non-crystalline In–Ga–Zn oxide with [In]:[Ga]:[Zn] = 5:1:6, O atom (neighbours Zn at 1.95 Å (which has 4 O), Zn at 1.97 Å (4 O), Zn at 1.97 Å (4 O), Zn at 2.13 Å (4 O); 2.77 Å from the defect) at interstitial H (charge -1; as H on metal; nearest metals Zn at 1.7 Å, Zn at 1.8 Å, Zn at 2.9 Å, Zn at 2.9 Å and In at 3.1 Å); LAK on r²SCAN geometries (remark: such values missed their lab check; a learned potential made the glass; usually not the lowest form at this charge; the sign means little, as η is near 1); ¹⁷O quadrupolar coupling constant C_Q: -2.51 MHz; quadrupolar asymmetry parameter η_Q: 0.85
non-crystalline In–Ga–Zn oxide with [In]:[Ga]:[Zn] = 3:1:1, O atom (bonded to 2 In and 2 Zn; to 2 In and 1 Zn without the defect; 3.59 Å from the defect) at interstitial H (charge -1; as H on metal; nearest metals Ga at 1.8 Å, In at 1.9 Å, Zn at 3.0 Å, In at 3.4 Å and In at 3.4 Å); LAK on r²SCAN geometries (remark: such values missed their lab check; a learned potential made the glass; usually not the lowest form at this charge); ¹⁷O quadrupolar coupling constant C_Q: 4.07 MHz